Computed values

DFT (PBEsol) run on Ruddlesden-Popper-type Sr3Zr2O7, stress-free, space group Cmc21, the ideal Ruddlesden-Popper cell's axes a ≤ b, single domain at 0 K and fixed strain (remark: not checked against measurements) finished: static permittivity along a = 32.5, static permittivity along b = 32.5, static permittivity along c = 19.1
r2SCAN+rVV10 with its own Born charges and ε∞ run on perovskite LaAlO3, (001) film at -1% biaxial strain, space group I4/mcm, pseudocubic axes a ≤ b, single domain at 0 K and fixed strain (remark: not checked against measurements) finished: static permittivity along a = 23.3, static permittivity along b = 23.3, static permittivity along c = 26.6